DFT results

Al-site Zn at the symmetric tilt grain boundary with (112) boundary plane and [1-10] tilt axis in θ-CuAl2, one solute atom per 0.83 nm² by r²SCAN (remark: not checked against measurements; the fracture surfaces are metastable) → Rice-Wang change in cleavage work per impurity atom (negative when embrittling), impurity at its minimum-energy site on either cleaved surface -0.21 eV, ΔW_sep per unit area with the solute on its preferred fracture surface, at the most stable site -0.04 J m-2, energy to transfer the solute from a substitutional site in bulk CuAl2 to its most stable site on either fracture surface -0.53 eV